DFT results

PBEsol ΔSCF on r2SCAN+rVV10 geometries run on hydroxylated α-cristobalite SiO2(101) (single silanols, 4.9 OH/nm²), C atom (bonded to 2 H, O and C; one of 5 alike) of intact adsorbed Nb(OEt)5, adsorption density 0.61 nm⁻² (remark: its lab check passed, but had no case like this) finished: EB(C 1s) (adsorbate-free surface E_vac = 0, calibrated to one experimental line) = 291.44 eV